{"compound": "Ni2Cu3Ga8", "space_group": "Cmmm", "method": "r2SCAN", "mass per unit volume [g/cm^3]": 7.63, "E_hull (compound itself excluded from the hull) [meV per atom]": 30, "cohesion energy [eV atom⁻¹]": 3.56, "density of states at the Fermi level [per eV per atom]": 0.28}
{"compound": "GaCu2BSe4", "space_group": "I-4", "method": "HSE06", "computed min. direct gap [eV]": 2.12, "mass per unit volume [g/cm^3]": 5.57, "E_hull (compound itself excluded from the hull) [meV per atom]": 9}
{"compound": "HgGdNaF6", "space_group": "P3", "method": "r2SCAN", "ΔH_f [eV atom⁻¹]": -3.18}
{"compound": "Cd3Au2(11-20)", "space_group": "P-3m1", "method": "r2SCAN", "workfunction [eV]": 4.30}
{"compound": "zirconium diphosphate", "space_group": "Pnnm", "method": "HSE06", "computed band gap [eV]": 6.11}
{"compound": "OsV3Ta2", "space_group": "R-3m", "method": "r2SCAN", "bulk modulus K [GPa]": 248}
{"compound": "GaZnAgS3", "space_group": "Cm", "method": "DD-r2SCANH with spin-orbit coupling", "difference between the lowest direct and fundamental band gaps (E_dir − E_g) in DD-r2SCANH [eV]": 0.05}
{"compound": "Hg7Zn24SnS32", "space_group": "Cm", "method": "r2SCANh", "ΔH_f [eV atom⁻¹]": -0.81}
{"compound": "MgAg2GeSe4", "space_group": "Pc", "method": "r2SCAN+rVV10", "mass per unit volume [g/cm^3]": 5.13, "E_hull (compound itself excluded from the hull) [meV per atom]": 27, "cohesion energy [eV atom⁻¹]": 3.40}
{"compound": "Cd5Sr6(001)", "space_group": "Immm", "method": "RPBE", "remark": "relaxed again to a volume 9% larger than its try's", "adsorption energy of atomic hydrogen at the GGA-RPBE level [eV]": -0.44}
{"compound": "BaLi2S2", "space_group": "P-3m1", "method": "r2SCAN", "shear modulus G [GPa]": 27, "E [GPa]": 66}
{"compound": "TmPdGa5", "space_group": "P4/mmm", "system": "(102) surface", "method": "r2SCAN", "workfunction [eV]": 4.13}